{"compound": "RuAl (CsCl prototype) with Ru replaced by Co at the Σ5 [001](210) STGB", "system": "0.84 solute atoms per nm²", "method": "r2SCAN", "remark": "not checked against measurements; the functionals disagree on the sign", "segregation energy from the same sort of site in bulk RuAl (negative if bound) (most stable site) [eV]": -0.27}